Calculated properties

C on O's site next to Ti on Hf's site in monoclinic HfO2 [P21/c] (charge -1, spin 1/2, on the O site with 4 Hf at a mean 2.20 Å, about C1 symmetry, nucleus: Hf with 6 O at 2.03 to 2.26 Å and 1 C at 2.34 Å, 2.34 Å from the atom with the most spin) was studied in HSE06 (remark: hardly checked against measurements for such a metal; this charge is never the stable one; the isotropic part lacks core polarization), where its ¹⁷⁷Hf isotropic hyperfine parameter a_iso equals 103 MHz and its ¹⁷⁷Hf dipolar HFC A_dip (A∥ = A_iso + 2A_dip) equals 13.7 MHz.